Calculated properties

Task: estimate the PET-OMat-S (machine-learned potential) result for a Sr-for-Ba substitution in Ba<sub>2</sub>TiNbO<sub>6</sub> [P4/mmm, no. 123] (1 out of 6).
Answer: substitution energy -0.13 eV

Task: estimate the DFT (LDA) result for a Cd-for-Ag substitution (next to 9 Ag, 1 Bi, 3 Sb and 1 Sr) in SrAg<sub>4</sub>SbBi [R3m, no. 160] (1 out of 16) (remark: doubtful: it includes the strain energy of another functional's geometry).
Answer: substitution energy 0.14 eV